DFT-HSE06 gives TiMo7 (Cmmm, No. 65) a calculated band-gap energy of 0.00 eV.

DFT-HSE06 predicts that Mg2NbPd3 (P4/mmm) (+1% biaxial strain in the (100) plane) (remark: without LO-TO splitting) has a highest Γ-point phonon frequency of 284 1/cm.

DFT (LDA) predicts that TaRhRu2 (I-4m2) (on the lattice of TaRhCu2) has a calculated band-gap energy of 0.00 eV.

DFT-r2SCAN predicts that K3RbBeSb2 (R3m, No. 160) has a CBM effective mass of 0.28 m_e.

DFT-PBEsol gives ordered Ti0.5Hf0.5O2 (I41/a, No. 88) (in the unit cell of TiGeO4) (remark: without LO-TO splitting) a highest Γ-point phonon frequency of 850 1/cm.

DFT-r2SCAN gives LaYRu2Si2 (P4mm, No. 99) a cell volume per atom of 20.5 Å3/atom.

rVV10 gives Li2PbGeTeS2Se (Cm) (remark: doubtful) a CBM effective mass of 0.35 m_e.

DFT-PBEsol predicts that Tl2Ga2S2TeSe (Pm, No. 6) (remark: doubtful: the gap is so narrow that the bands may be inverted) has a hole conductivity effective mass (directional harmonic mean) of 0.506 m_e.

HSE12 gives rhombohedral Sb (R-3m) (+1% biaxial strain in the (11-20) plane) (remark: doubtful: the k-mesh, or the interpolation on it, may be too coarse) a N(E) within ~0.2 eV of EF of 0.040 states/eV per atom.

DFT (LDA) gives HfNb2AlC4 (Pmmm, No. 47) (remark: doubtful: it includes the strain energy of another functional's geometry) a heat of formation of -0.45 eV/atom.

MS2 gives TiGe (P63/mmc, No. 194) (remark: doubtful: it includes the strain energy of another functional's geometry) a heat of formation of -0.47 eV/atom.

r2SCANh predicts that Hf3SnO8 (P-43m, No. 215) has a calculated band-gap energy of 5.62 eV.